Calculated properties

ZrAg (Cmcm) by r2SCAN => density 8.30 g/cm3, energy above the convex hull of competing phases 141 meV per atom, cohesive energy E_c 4.26 eV atom⁻¹, density of states at the Fermi energy 0.82 per eV per atom
Eu2O2Br (C2/m) by r²SCAN+rVV10 (remark: the magnetic order is undecided) => net magnetic moment μ 2.60 μB/atom